Crystal, Case, Theory, Result
"intermediate 2 of the SiH(GeH3)(SiH3)-GeH3 + HF2⁻ reaction in water (Si–Ge scission, cluster model of SiGe)", "3 further explicit waters, etchant at 1 mol/L, associative path; at this point: with the bond broken and a new group on the center", ωB97M-V/SMD//B3LYP-D4, Si-Ge Wiberg bond order (bond to the leaving group) 0.07; IAO charge on the central Si atom 0.69 e; IAO atomic charge on the departing Ge atom -0.31 e; Wiberg bond order of the new Si–F bond 0.52
first transition state in the aqueous oxidation of the Si-Ge bond of Si(OSiH3)3-GeH3 (a cluster model of SiGe under its native oxide) by H2O2, "3 further explicit waters, etchant at 1 mol/L, multistep oxidation; at this point: Si-O forms and 4 H transfers", ωB97M-V/SMD//B3LYP-D4, Si-Ge Wiberg bond order (bond to the leaving group) 0.83; IAO charge on the central Si atom 1.53 e; IAO atomic charge on the departing Ge atom 0.14 e; Si-O WBO (bond being formed) 0.55
"first transition state in the aqueous oxidation of the Si-Ge bond of SiH-Ge at a corner of a ten-atom cage cut from silicon and capped with H, as on a (111) face, with Si elsewhere (a cluster model of SiGe) by HO2⁻", "3 further explicit waters, etchant at 1 mol/L, multistep oxidation; at this point: Si-O forms", ωB97M-V/SMD//B3LYP-D4, Si-Ge Wiberg bond order (bond to the leaving group) 0.98; IAO charge on the central Si atom 0.20 e; IAO atomic charge on the departing Ge atom 0.09 e; Si-O WBO (bond being formed) 0.12
first TS in the Si-Ge bond-breaking reaction of HF2⁻(aq) with the SiGe model cluster Si(SiH3)2(OH)-GeH3, "3 further explicit waters, etchant at 1 mol/L, associative path; at this point: Si-F forms and 2 H transfers", ωB97M-V/SMD//B3LYP-D4, Si-Ge Wiberg bond order (bond to the leaving group) 0.84; IAO charge on the central Si atom 0.69 e; IAO atomic charge on the departing Ge atom 0.07 e; Si-F WBO (bond being formed) 0.20
third transition state in the aqueous cleavage of the Si-Ge bond of Si(GeH3)2(OH)-GeH3 (a cluster model of SiGe) by water, "3 further explicit waters, in pure water, associative path; at this point: Si-Ge breaks and H transfer", ωB97M-V/SMD//B3LYP-D4, Si-Ge Wiberg bond order (bond to the leaving group) 0.65; IAO charge on the central Si atom 0.90 e; IAO atomic charge on the departing Ge atom -0.08 e
the first transition state in the aqueous cleavage of the Si-Ge bond of SiH2(GeH3)-GeH3 (a cluster model of SiGe) by OH⁻, "3 further explicit waters, etchant at 1 mol/L, associative path; at this point: Si-O forms", ωB97M-V/SMD//B3LYP-D4, Si-Ge Wiberg bond order (bond to the leaving group) 0.98; IAO charge on the central Si atom 0.37 e; IAO atomic charge on the departing Ge atom 0.21 e; Si-O WBO (bond being formed) 0.17
first reaction intermediate formed when the HF2⁻ ion cleaves the Si-Ge bond of SiH(GeH3)F-GeH3 (a model cluster for SiGe) in aqueous solution, "3 further explicit waters, etchant at 1 mol/L, associative path; at this point: adduct", ωB97M-V/SMD//B3LYP-D4, Si-Ge Wiberg bond order (bond to the leaving group) 0.94; IAO charge on the central Si atom 0.88 e; IAO atomic charge on the departing Ge atom 0.16 e